First-principles data

[r2SCAN] Pd3Au4Bi (I4/mmm): mean Bader charge on palladium atoms = 0.00 e, mean Bader charge on gold atoms = -0.18 e, mean Bader charge on bismuth atoms = 0.73 e
[r2SCAN] Y4Zr3O12 (P-1): mean Bader charge on yttrium atoms = 2.24 e, mean Bader charge on zirconium atoms = 2.66 e, mean Bader charge on oxygen atoms = -1.41 e
[r²SCAN+U] Sr2La6Cu3IrO16 (C2/m): mean Bader charge on strontium atoms = 1.58 e, mean Bader charge on lanthanum atoms = 2.11 e, mean Bader charge on copper atoms = 1.17 e, mean Bader charge on iridium atoms = 1.69 e, mean Bader charge on oxygen atoms = -1.31 e
[r²SCAN+rVV10] TlAuI2Br6 (P-1): mean Bader charge on thallium atoms = 0.70 e, mean Bader charge on gold atoms = 0.54 e, mean Bader charge on iodine atoms = 0.22 e, mean Bader charge on bromine atoms = -0.28 e
[r2SCAN] Y6Al2C (Fm-3m): mean Bader charge on yttrium atoms = 1.29 e, mean Bader charge on aluminum atoms = -2.33 e, mean Bader charge on carbon atoms = -2.42 e
[r2SCAN] Cs3(B12H12)I (R-3m): mean Bader charge on cesium atoms = 0.87 e, mean Bader charge on boron atoms = 0.50 e, mean Bader charge on hydrogen atoms = -0.66 e, mean Bader charge on iodine atoms = -0.78 e
[r²SCAN+U] Ni3Co3Te2O16 (Cm): mean Bader charge on nickel atoms = 1.51 e, mean Bader charge on cobalt atoms = 1.55 e, mean Bader charge on tellurium atoms = 3.36 e, mean Bader charge on oxygen atoms = -0.99 e
[r2SCAN] Ba2Nb2O7 (C2/m): mean Bader charge on barium atoms = 1.66 e, mean Bader charge on niobium atoms = 2.69 e, mean Bader charge on oxygen atoms = -1.24 e